BaLa2Te3 in P-3m1, No. 164 / r2SCAN+rVV10 / unscreened plasma energy of free electrons: 2.81 eV / least unscreened plasma energy over polarisations: 2.03 eV / lowest plasmon: 1.49 eV / width of clear window above plasmon: 0.00 eV / sunlight absorbed by an opaque piece: 63 % / daylight through a 10 nm film: 77 %
Pd5InSn in P4/mmm, No. 123 / r²SCAN / unscreened plasma energy of free electrons: 5.25 eV / least unscreened plasma energy over polarisations: 5.10 eV / plasmonic quality −ε1/ε2 at 633 nm: 0.62 / sunlight absorbed by an opaque piece: 35 % / daylight through a 10 nm film: 25 % / width of hyperbolic range: 0.00 eV
LaZn5 in Cmmm / r²SCAN / unscreened plasma energy of free electrons: 4.97 eV / least unscreened plasma energy over polarisations: 4.63 eV / lowest plasmon: 12.42 eV / plasmonic quality −ε1/ε2 at 633 nm: 0.61 / sunlight absorbed by an opaque piece: 28 % / daylight through a 10 nm film: 17 %
Y2Zn2Ga in C2/m, No. 12 / r²SCAN / unscreened plasma energy of free electrons: 2.76 eV / least unscreened plasma energy over polarisations: 2.39 eV / lowest plasmon: 13.35 eV / plasmonic quality −ε1/ε2 at 633 nm: 0.29 / sunlight absorbed by an opaque piece: 43 % / daylight through a 10 nm film: 35 %
CuInSn4 in C2/c, No. 15 / r²SCAN / unscreened plasma energy of free electrons: 5.87 eV / least unscreened plasma energy over polarisations: 5.22 eV / lowest plasmon: 12.93 eV / plasmonic quality −ε1/ε2 at 633 nm: 1.1 / sunlight absorbed by an opaque piece: 18 % / daylight through a 10 nm film: 13 %
ScNbNi4Al2 in P4/mmm, No. 123 / r²SCAN / unscreened plasma energy of free electrons: 3.98 eV / least unscreened plasma energy over polarisations: 3.89 eV / lowest plasmon: 15.80 eV / sunlight absorbed by an opaque piece: 48 % / daylight through a 10 nm film: 25 % / width of hyperbolic range: 0.00 eV
BaNi3As3 in Pm-3n / r²SCAN / unscreened plasma energy of free electrons: 3.83 eV / lowest plasmon: 3.03 eV / width of clear window above plasmon: 0.00 eV / plasmonic quality −ε1/ε2 at 633 nm: 1.1 / sunlight absorbed by an opaque piece: 34 % / daylight through a 10 nm film: 43 %
ScCoRhSn in F-43m, No. 216 / r²SCAN / unscreened plasma energy of free electrons: 3.77 eV / lowest plasmon: 14.38 eV / sunlight absorbed by an opaque piece: 51 % / daylight through a 10 nm film: 26 % / mean interband ε2 from 800 to 2500 nm: 17